Simulation summary

1. CaIn2Sb (calcium indium antimonide) (space group P4/mmm): r2SCAN+rVV10 avg. Bader vol. (Ca) 14.4 Å3, avg. Bader vol. (In) 27.6 Å3, avg. Bader vol. (Sb) 36.0 Å3